DFT results

- K4NaCl5 (space group I4/m, no. 87): DFT-PBEsol energy of formation -2.0 eV/atom
- HfTiB4 (space group P6/mmm), neutral B vacancy, 24-atom cell, from the pure elements: PET-OMAD-S (machine-learned potential) defect formation energy 2.9 eV
- Mg3Bi(111) surface (space group Pm-3m, no. 221), 7.9 Å thick film: PBE+D3(BJ) (remark: doubtful) density of states within about 0.2 eV of the Fermi level 0.436 states/eV per atom
- Sc2AlN3 (space group I4/mmm): PET-OMat-S+D3(BJ) (machine-learned potential) shear modulus (Hill average) 164.9 GPa, Young's modulus (Hill average) 394.4 GPa
- BeZn3S3Se (space group P3m1), (11-20) surface, 5.6 Å film: HSE03 ionization energy 6.6 eV
- Ag2InSn, film, in (010) orientation,, approximately 10 Å thick, indexed in the ordered unit cell, with Au on the outermost In sites: DFT (LDA) calculated band gap 0.0 eV
- Ge2SbAlTe5 (space group P3m1, no. 156), bismuth dopant on a tellurium site (Bi_Te) (next to 6 Ge), on 1 of 20 sublattice sites: revPBE (remark: doubtful: it includes the strain energy of another functional's geometry) substitution energy 1.1 eV
- HgZnS2(10-10) surface (space group P63mc, no. 186), 6.8 Å thick film: DFT (r2SCAN) surface energy 0.3 J/m2
- MgZn4S5 (space group R3m, no. 160): PET-OMat-S (machine-learned potential) volume 21 Å³/atom
- Ba4Mg2In2Si3Ge (space group Fmm2, no. 42), neutral native magnesium interstitial (Mg_i), cell size N_atoms = 24: DFT-PBEsol density of states within about 0.4 eV of the Fermi level 0.368 states/eV per atom
- Nb2W2CN3 (space group Pm), Mo substituting for W (next to 2 C and 4 N), 1 in 6: PET-OMat-S (machine-learned potential) substitution energy -0.2 eV
- TiAlAs(010) surface (space group Fdd2, no. 43), 8.9 Å thick film: DFT-PBE work function 3.8 eV
- AgAl4 (space group P-6m2, no. 187): DFT-PBEsol density of states within about 0.4 eV of the Fermi level 0.374 states/eV per atom
- TiAs (space group P63/mmc), (11-20) surface, 5.4 Å film: DFT-PBE (remark: doubtful: it includes the strain energy of another functional's geometry) surface energy 1.4 J/m2
- BP (space group Fmm2, no. 42), isolated sheet, 3-layer: rev-vdW-DF2 cleavage energy 0.3 J/m2
- WMoSe2Te2 (space group Pm, no. 6): DFT (r2SCAN) calculated smallest direct gap 1.262 eV
- Ga3ScAl2N6 (space group P31m, no. 157), lead dopant on a gallium site (Pb_Ga), dopant: Pb, 16.7%: DFT (r2SCAN) net spin moment of the cell 0.960 μB, largest spin moment on one atom 0.160 μB
- HfSSe (space group P2/m), sheet, 1 layer: r2SCAN+D3(BJ) mean electron mass 0.36 m_e
- Al5B2P7 (space group Cm, no. 8), neutral aluminum vacancy (V_Al) (site 1 of 3), 28-atom simulation cell, with respect to the elemental phases: DFT (LDA) (remark: doubtful: it includes the strain energy of another functional's geometry) defect formation energy 3.5 eV
- GaAl5N4As2 (space group P3m1, no. 156), neutral nitrogen vacancy (V_N) (site 3 of 4), 36-atom simulation cell, with respect to the elemental phases: DFT-PBE defect formation energy 1.7 eV
- Pb2Bi2Te5(010) surface (space group Cm, no. 8), 12.7 Å thick film: HSE06@PBE electron affinity 3.8 eV
- InSb-I(110) surface, 13.8 Å thick film: revPBE ionization energy 4.3 eV; vs measured: ionisation energy = 4.77 eV (single crystal, (110) face, photoelectric threshold)
- MgZnSi2As4 (space group I-4, no. 82): PBEsol+D3(BJ) hole mass (harmonic mean over directions) 0.174 m_e
- Ti2PtNiSi2(100) surface (space group Pmn21, no. 31), 7.4 Å thick film: DFT-PBEsol work function 4.6 eV